Simulation summary

When Sc4Se3Sn (Cmmm, No. 65) (on the lattice of Sc4GeSe3) is calculated with HSE06 hybrid DFT, the density of states within about 0.2 eV of the Fermi energy is 0.287 states/eV per atom, the Hill-averaged shear modulus GH is 55.62 GPa, the isotropic Young's modulus in the Voigt–Reuss–Hill (VRH) scheme is 140.4 GPa, the Poisson's ratio from the Hill-averaged bulk and shear moduli is 0.262, the polycrystalline longitudinal sound velocity is 5.633 km s⁻¹ and the shear sound speed (polycrystalline) is 3.200 km s⁻¹. When CoPt2Zn (P4mm) (on the lattice of CoNi2Zn) is calculated with DFT (PBEsol), the average nearest-neighbor distance is 2.397 Å and the mean distance d_avg of the 12 nearest atoms from the Pt site is 2.552 Å. When In7P5As2 (I-4m2) is calculated with MACE-MPA-0+D3(BJ) (machine-learned potential), the heat of formation is -0.2 eV atom⁻¹. We ran N12 on lanthanum antimonide (P4/mmm, No. 123) and found that its Hill-averaged shear modulus GH is 24.14 GPa, its isotropic Young's modulus in the Voigt–Reuss–Hill (VRH) scheme is 63.87 GPa, its C11 is 116.3 GPa, its C12 is 42.34 GPa, its C13 is 32.59 GPa and its C33 is 96.86 GPa. We ran r2SCAN meta-GGA on ordered Cd0.2Hg0.8Te (I-4, No. 82) and found that its bulk modulus K is 40 GPa. We ran r2SCAN meta-GGA on CaGaLaSn (Amm2, No. 38) and found that its density of states within about 0.2 eV of the Fermi energy is 0.448 states/eV per atom, its average vF is 3.302 10⁵ m/s, its Hill-averaged shear modulus GH is 31.18 GPa, its isotropic Young's modulus in the Voigt–Reuss–Hill (VRH) scheme is 77.60 GPa, its Poisson's ratio from the Hill-averaged bulk and shear moduli is 0.244 and its polycrystalline longitudinal sound velocity is 4.217 km s⁻¹. When Nb7Ni (I4/mmm, No. 139) is calculated with r2SCAN meta-GGA, the crystallographic density Dx is 8.602 g cm⁻³, the average nearest-neighbor distance is 2.795 Å, the unit-cell parameter a is 4.580 Å, the length of lattice vector c is 13.05 Å and the average distance from the Nb site to its first coordination shell is 2.984 Å. We ran PET-OMat-S (machine-learned potential) on Y2Ni6AlTl3 (C2/m) (+3% biaxial strain in the (100) plane) and found that its ΔE vs. the undeformed cell is 11.03 meV atom⁻¹ and its half-trace of the in-plane stress tensor (compression negative) is 3.059 GPa. When SnHg3S4 (P-43m) (+1% biaxial strain in the (001) plane) is calculated with r2SCAN+SOC, the effective mass of electrons is 0.34 m₀. When V3InN (Pm-3m) is calculated with PET-OMAD-S (machine-learned potential), the polycrystalline longitudinal sound velocity is 6.305 km s⁻¹, the shear sound speed (polycrystalline) is 3.249 km s⁻¹ and the elastic-constant Debye temperature TD is 466.4 K. When NiPdAuZn3 (I4/mmm) (-0.75% biaxial strain in the (110) plane) is calculated with DFT (PBEsol), the density of states within about 0.4 eV of the Fermi energy is 0.321 states/eV per atom, the ΔE vs. the undeformed cell is 0.700 meV atom⁻¹ and the half-trace of the in-plane stress tensor (compression negative) is -1.248 GPa. When Al2CNd2Ru2 (C2/m, No. 12) is calculated with DFT (PBEsol), the magnetic moment per atom is 1.0 μ_B/atom.